Within SevenNet-0 (machine-learned potential), Al3 Co2 Hf3 Rh1 [P-62m] is found to have a bulk modulus of 140 GPa. Within r²SCAN, Co1 Ir1 Zr2 [Cmcm] is found to have a bulk modulus of 174 GPa. In1 Mg5 Pt6 [Immm] was studied in SevenNet-l3i5 (machine-learned potential), where its bulk modulus equals 136 GPa. Y3RhGa3Sn2 [P-62m] was studied in PBEsol, where its bulk modulus equals 81 GPa. Within PET-MAD-S 1.6 (machine-learned potential), Ge5 Si1 [P2_1/m] is found to have a bulk modulus of 67 GPa. Within MACE-MPA-0 (machine-learned potential), Al1 Co1 Nb1 Pt1 [F222] is found to have a bulk modulus of 194 GPa. Al4 Co2 Nb1 Ru3 [P4mm] was studied in MACE-MPA-0 (machine-learned potential), where its bulk modulus equals 188 GPa. Al2 Ir3 Mo1 [P4/mmm] was studied in MACE-MPA-0 (machine-learned potential), where its bulk modulus equals 295 GPa. Bi6Se2S4Te3 [Cm] was studied in MACE-MPA-0+D3(BJ) (machine-learned potential), where its bulk modulus equals 34 GPa. As4 Ga7 P3 [R3m] was studied in PET-MAD-S 1.6 (machine-learned potential), where its bulk modulus equals 69 GPa. Within PBEsol, In6 P1 Sb5 [C2] is found to have a bulk modulus of 46 GPa. Within PET-OMat-S (machine-learned potential), Bi2 Hf1 V3 [Cmcm] is found to have a bulk modulus of 75 GPa.